formula, symmetry, system, functional, remark, result
"WOF₃ adsorbed on (112)-oriented, Si-terminated tetragonal WSi₂ after prior adsorption of 12.9 O atoms/nm²", -, 1.24 nm² surface supercell, optB88-vdW//rev-vdW-DF2, "the same calculation in rev-vdW-DF2 missed its lab check on clean surfaces; the surface itself rearranges; the layer rearranges into a higher form than its reference, and a lower one may exist; an adsorbed state may be short-lived; may include a further rebuilding of the surface", change in E_ads with respect to the pristine surface (positive = less strongly bound) 1.60 eV
α-cristobalite SiO2(101) with 4.9 single silanols per nm², -, "band of the O-H stretch of hydrogen-bonded OH bonded to Si (2 modes per cell) at the reacting site after the step Hf-O-H* + SiH(NMe2)3 → Hf-O-SiH(NMe2)2* + HNMe2 (earlier: HfCl4 binds at O-H and loses Cl as HCl, then H2O replaces the grafted group's Cl with OH, releasing HCl (three times)), 1.6 nm² cell", GGA-PBEsol, the product may have lower forms, mean bond length ⟨r⟩ of the stretching bonds 1.011 Å
Ta (elemental tantalum), Im3̄m, "S interstitial, H₂S and H₂ partial pressures of 1 bar each, compound formation neglected", r2SCAN+rVV10 on rescaled r2SCAN geometries, "not checked against measurements; beyond the dilute limit, so only a formal value", common logarithm of the equilibrium S-to-host atom ratio in solid solution at 100 °C 3.0; common logarithm of the equilibrium S-to-host atom ratio in solid solution at 400 °C 0.6; common logarithm of the equilibrium S-to-host atom ratio in solid solution at 800 °C -0.4
regular Al–O bond near the Al₂O₃/GaN(0001) interface, -, "1.1 Å into the amorphous Al2O3 from interface 2, the N face, (000-1), of GaN against Al2O3, total charge 0, reaction: among the atoms of Al-O + HF, a step that breaks Al-O and O-H and forms Al-O and O-H", r2SCAN meta-GGA, "one path at one site in one model; a more direct path may be much lower; more than one step, with one saddle converged; not checked against measurements", apparent reaction barrier measured from the isolated neutral site and gaseous HF 2.24 eV
bulk solid CaO, Fm-3m, etch reaction CaO(s) + 2 HCl(g) + 2 CO(g) → CaCl2(CO)2(g) + H2O(g), rev-vdW-DF2//r2SCAN+rVV10, only r2SCAN+rVV10 has a lab check's verdict, net reaction energy per atom removed 0.11 eV
monoclinic zirconium(IV) oxide, -, "Cr replacing Zr, charge +1, spin 1/2, about C1 symmetry, nucleus: Zr with 7 O at 2.06 to 2.31 Å, 3.33 Å from the atom with the most spin", HSE06 hybrid DFT, not checked against measurements, ⁹¹Zr quadrupole coupling constant CQ -32.9 MHz; EFG asymmetry parameter η 0.29
a-InGaZnO (In:Ga:Zn = 1:2:1), -, "Ga atom (bonded to 4 O; to 5 O without the defect; 3.63 Å from the defect) at an O vacancy with one H 3.3 Å away (charge -1; as H on metal; the missing O was bonded to 2 Ga and 1 Zn; the metals nearest to the vacant site are In at 1.5 Å, Ga at 1.8 Å, Zn at 2.1 Å, In at 3.2 Å and Ga at 3.3 Å)", r2SCAN meta-GGA, "such values missed their lab check; a learned potential made the glass; metals trap two of the electrons, and in HSE06 such forms are almost never as stable as charge +1", ⁷¹Ga quadrupolar coupling constant C_Q 15.5 MHz; EFG asymmetry parameter η 0.48
cubic yttrium sesquioxide, Ia3̄, "Al replacing Y complexed with N replacing O, most stable geometry for each charge state", DD-r2SCAN, not checked against measurements, "trace of the relaxation volume tensor for q = +2, EF at the VBM -4.2 Å3; relaxation volume in charge state +2 with the Fermi level at the conduction band minimum 5.1 Å3"
vacuum-separated HfO₂ (010) slab containing 6 cation planes and constructed from the antipolar orthorhombic structure (space group Pbca), -, "indexed with a = 10.0 Å, b = 5.2 Å, c = 5.0 Å, 2 × (O → NH) per 50 Å² on each surface", PBEsol on r2SCAN+rVV10 geometries, not checked against measurements, "E_surf (mean of both faces, relative to the crystal and free NH3 and H2O at 0 K) 2.30 J m⁻²; energy with respect to the bulk monoclinic (P21/c) phase and isolated NH₃ and H₂O molecules at 0 K 643.5 meV per cation; parent-crystal ΔE vs. bulk monoclinic (P21/c) 42.3 meV per cation"
MoP (molybdenum monophosphide), P6̄m2, Ga replacing P, optB86b-vdW on r2SCAN geometries, not checked against measurements, dissolution energy of Ga with elemental bulk Ga and P as reference states 1.51 eV
"stack of HfO₂ (monoclinic, (010) orientation) between TiN(001) electrodes with its oxygen content raised by 7.5 atoms/nm²", -, N atom (bonded to 1 N at 1.40 Å and 3 Ti at 2.01 to 2.07 Å; 2.6 Å from the defect's centre; in the electrode's outer plane) at interstitial O (0.3 Å into the electrode from the electrode's outer plane) in a stack, LAK ΔSCF on r2SCAN geometries, atoms' shifts narrowly missed their lab check; one small model of the interface; includes a wider rearrangement of the stack; atoms move off their sites, ΔEB(N 1s) relative to the same atom in the defect-free system 1.54 eV
MoN, Pnma, "P migration by the interstitial mechanism, at rest P takes a site of N and pushes that atom out", RPBE on rescaled r2SCAN geometries, "not checked against measurements; the small cell strains the interstitial, raising its energy; the small cell strains the saddle, raising its energy; a lower path may have been missed; reaching this path from the most stable site may cost more", classical (100) in-plane migration barrier (no ZPE) 3.26 eV; diffusion barrier in the (100) plane with r2SCAN zero-point correction 3.24 eV
a-InGaZnO (In:Ga:Zn = 1:4:1), -, "Ga atom (bonded to 4 O; 3.04 Å from the defect) at interstitial H (charge +1; as a hydroxyl; nearest metals Ga at 2.4 Å, In at 2.7 Å, Ga at 3.0 Å, Zn at 3.1 Å and Ga at 3.4 Å)", r2SCAN meta-GGA, such values missed their lab check; a learned potential made the glass, ⁷¹Ga quadrupolar coupling constant C_Q -16.1 MHz; EFG asymmetry parameter η 0.48
rutile GeO2, P42/mnm, "Ni on Ge's site, charge -2, spin 1, about D2h symmetry, nucleus: Ge with 6 O at 1.81 to 1.93 Å, 2.84 Å from the atom with the most spin, mean of 2 alike", r2SCAN on HSE06 geometries, the isotropic part lacks core polarization, a_iso(⁷³Ge) 2.86 MHz; b(⁷³Ge) (hyperfine tensor with A∥ = a + 2b) -0.07 MHz
MgZnO2 (Pmc21) with Ga on 12.5% of the Mg sites (2.6×10²¹ cm⁻³), -, "ordered alloy, periodic array of neutral dopants, at the undoped r2SCAN lattice, no spin-orbit coupling", r2SCAN meta-GGA, not checked against measurements, penetration of the Fermi level into the conduction band 1.559 eV
bare Mo(110) surface, -, "band of the C-C stretch of CH3 bonded to C (one mode per cell) at the reacting site before the step Et* → CH2=CH2* + H* (earlier: Et is adsorbed alone), 1.1 nm² supercell", r2SCAN+rVV10, such values missed their lab check in r2SCAN+rVV10, harmonic wavenumber 972 cm^-1
BN (boron nitride), F4̄3m, "Al interstitial migration, path: the lowest for long-range travel, charge +3", r2SCAN meta-GGA, not checked against measurements, "diffusion energy barrier 2.63 eV; ΔVm (> 0 if the migration barrier rises under compression) 1.4 Å3; ∂Em/∂ε_biax in the (001) plane, tensile strain positive -56 meV/%; smallest signed change in migration barrier per unit tensile strain over all orientations, uniaxial stress along [110] -148 meV/%; maximum strain derivative of the migration barrier over orientations, uniaxial stress along [110] (tensile strain positive) 92 meV/%"
an O vacancy near the interface of La-doped HfO2/SiO2 on Si(001), -, "1.0 Å into the amorphous HfO2 from interface 2, the first interface of SiO2 with HfO2, total charge 0, reaction: the O vacancy + H2 → 2 H on its cations", HISS, one path at one site in one model; not checked against measurements, ΔEIS vs. neutral site + H₂(g) 0.20 eV; apparent reaction barrier measured from the isolated neutral site and gaseous H₂ 0.79 eV; final-state energy relative to the isolated neutral site and gas-phase H₂ -0.49 eV
V at the Σ3 (112)[1-10] symmetric tilt grain boundary in fcc Cu, -, one solute atom per 0.63 nm², GGA-PBEsol, the same calculation in r2SCAN missed its lab check, energy change on moving the solute from a substitutional site in bulk Cu to the most stable segregation site -0.09 eV
a-InGaZnO₄ terminated by OH at an areal density of 6.9 nm⁻², -, "band of the O-H stretch of OH bonded to Ga and In (one mode per cell) at the reacting site before the step O-H* + SiH3(NiPr2) → O-SiH3* + HNiPr2, 1.2 nm² supercell", r2SCAN+rVV10, "such values missed their lab check in r2SCAN+rVV10; one small patch, and a learned potential made the glass", harmonic wavenumber 3772 cm^-1; anharmonic wavenumber estimated from a Morse potential 3586 cm^-1; harmonic wavenumber with deuterium substituted for hydrogen 2746 cm^-1
Ga-Zn-O in the amorphous phase (Ga:Zn at. ratio 5:1), -, "Ga atom (bonded to 4 O; 3.70 Å from the defect) at interstitial H (charge -1; as a hydroxyl; nearest metals Ga at 2.4 Å, Ga at 2.5 Å, Ga at 2.6 Å, Ga at 2.6 Å and Ga at 2.9 Å)", HSE06 on r2SCAN geometries, such values missed their lab check; a learned potential made the glass; metals trap two of the electrons; includes a lasting rearrangement of the glass, ⁷¹Ga quadrupolar coupling constant C_Q 22.5 MHz
solid C7H20BNSi (SMILES [BH3-][N+]1([Si](C)(C)C)CCCC1), -, P21/c molecular crystal with 4 formula units in the primitive unit cell, rev-vdW-DF2, -, ρ 1.074 g/cm³; unique-axis length 10.194 Å; lowest optical phonon frequency at Γ 27 cm^-1
non-crystalline Ta₃N₅, -, "reaction Ta-N + CH3OH → Ta-OCH3 + H-N of one molecule with one Ta-N bond, one typical site: 2.2 Å bond, attacked Ta with 6 N neighbors, leaving N with 4 Ta neighbors, angles to the bond 97°, 112° and 122°", r2SCAN+rVV10, a learned potential made the glass; other bonds change too; the molecule splits at another bond first, ΔZPE of reaction (vs. free molecule + bare glass) 0.14 eV
shorted capacitor of tetragonal (P4mm) PbTiO3 (001) between Ru(0001) electrodes, -, "11 cation planes thick, ending in TiO2, hcp Ru strained to fit the film, abrupt single-domain model", r2SCAN+rVV10, not checked against measurements, out-of-plane strain εzz in the middle of the film (vs. bulk at the same in-plane lattice constants) -0.5 %; bulk value of the average out-of-plane cation–anion polar shift 0.41 Å